Simulation summary

rev-vdW-DF2 predicts that Ru(dmbd)(CO)3 adsorbed on Ru(0001) precovered with 7.5 O per nm² (1.59 nm² cell, dmbd: 2,3-dimethylbutadiene) (remark: this method missed its lab check on clean surfaces; an adsorbed state may be short-lived; a ligand is bound by another atom than usual) has a change in adsorption energy relative to the clean surface (positive = weaker binding) of 1.32 eV.
RPBE//rev-vdW-DF2 predicts that H₂ adsorbed on Rh(111) already carrying 7.9 O adatoms per square nanometre (surface cell area 1.01 nm²) (remark: the same calculation in rev-vdW-DF2 missed its lab check on clean surfaces; it may split as it lands; it binds differently on the clean surface) has a change in adsorption energy relative to the clean surface (positive = weaker binding) of 0.24 eV.
optB88-vdW//rev-vdW-DF2 predicts that Ir(EtCp)(cod) adsorbed on Ir(111) precovered with 5.6 NH per nm² (1.61 nm² cell, cod: 1,5-cyclooctadiene) (remark: the same calculation in rev-vdW-DF2 missed its lab check on clean surfaces; the layer has a lower arrangement that the search missed; the search may have missed a lower arrangement of the layer; it binds differently on the clean surface) has a change in adsorption energy relative to the clean surface (positive = weaker binding) of 0.09 eV.
RPBE//rev-vdW-DF2 gives Al(CH₃)₃ adsorbed on Mo(110) already carrying 10.7 F adatoms per square nanometre (surface cell area 1.12 nm²) (remark: the same calculation in rev-vdW-DF2 missed its lab check on clean surfaces; the layer rearranges into a higher form than its reference, and a lower one may exist; an adsorbed state may be short-lived; the layer has a lower arrangement that the search missed) a change in adsorption energy relative to the clean surface (positive = weaker binding) of 0.40 eV.
rev-vdW-DF2 predicts that Al(CH3)3 adsorbed on Al-terminated θ-CuAl2(001) precovered with 1.6 hfac per nm² (1.83 nm² cell, hfac: hexafluoroacetylacetonate) (remark: this method missed its lab check on clean surfaces; the surface itself rearranges; the clean surface's cell may differ in width) has a change in adsorption energy relative to the clean surface (positive = weaker binding) of 0.06 eV.